RPBE predicts that the (0001) face of beta-Si3N4 (d_slab = 5.9 Å) has an ionization potential of 5.82 eV.
DFT (LDA) predicts that an In substitutional on Ge in argutite (GeO2) (1 in every 8 substituted) (remark: doubtful: it includes the strain energy of another functional's geometry) has a substitution energy of 2.63 eV.
PBE+D4 predicts that a neutral Sb monovacancy (site 1 of 6) in trigonal gallium aluminum antimonide Ga5AlSb6 in P3m1 (36-site supercell) (remark: doubtful) has a net spin moment of the cell of 0.000 μB and a largest spin moment on one atom of 0.000 μB.
DFT-PBE gives a sheet of BiSbTe3 in R3m (3 layers) (remark: doubtful) an electron affinity of 4.45 eV.